Formula & Symmetry & Theory & Remark & Static dielectric constant κ & measured \\
\hline
orthorhombic YAlO3 (yttrium monoaluminate) & Pnma & r²SCAN & - & 16.8 & static permittivity = 16 (orthorhombic, at 1 MHz) \\
orthorhombic Pb2Zn2TeSe3 & Fmm2 & GGA-PBE & doubtful & 14.2 & - \\